{"compound": "RbBiVI6", "space_group": "P312", "method": "HSE06 hybrid DFT", "computed least direct gap [eV]": 3.04, "computed band gap with spin-orbit coupling [eV]": 2.09}
{"compound": "C8H10Br2", "space_group": "C2/c", "method": "r2SCAN+rVV10", "computed least direct gap [eV]": 4.22}
{"compound": "Li4RhTiO6", "space_group": "C2", "method": "HSE06 hybrid DFT", "computed least direct gap [eV]": 1.67}
{"compound": "Mg2MnWO6", "space_group": "R3", "method": "HSE06 hybrid DFT", "computed least direct gap [eV]": 3.29, "computed band gap with spin-orbit coupling [eV]": 3.13}
{"compound": "SrSi7P10", "space_group": "P1", "method": "HSE06 hybrid DFT", "computed least direct gap [eV]": 1.48, "computed band gap with spin-orbit coupling [eV]": 1.36}
{"compound": "C10H18N2S2", "space_group": "C2/c", "method": "HSE06 hybrid DFT", "computed least direct gap [eV]": 2.70, "computed band gap with spin-orbit coupling [eV]": 2.67}
{"compound": "beta-copper(II) diphosphate", "method": "HSE06 hybrid DFT", "computed least direct gap [eV]": 4.34}
{"compound": "Rb3NaCo2Cl8", "space_group": "P-3m1", "method": "r2SCAN+U+rVV10", "computed least direct gap [eV]": 3.57}
{"compound": "C12H11Cl2N5O2", "space_group": "P-1", "method": "HSE06 hybrid DFT", "computed least direct gap [eV]": 3.96, "computed band gap with spin-orbit coupling [eV]": 3.83}
{"compound": "C16H14Cl2O3", "space_group": "P21", "method": "HSE06 hybrid DFT", "computed least direct gap [eV]": 3.33, "computed band gap with spin-orbit coupling [eV]": 3.33}
{"compound": "LiPm2FeO6", "space_group": "R-3", "method": "r2SCAN+U", "remark": "4f levels left out", "computed least direct gap [eV]": 1.85}
{"compound": "Cs5NbS4Br2", "space_group": "Amm2", "method": "HSE06 hybrid DFT", "computed least direct gap [eV]": 3.68, "computed band gap with spin-orbit coupling [eV]": 3.61}